DFT results

With DFT (PBEsol), we obtain for rhombohedral LaCuO3 a density of 7.38 g/cm^3 and a density of states at the Fermi energy of 0.28 per eV per atom.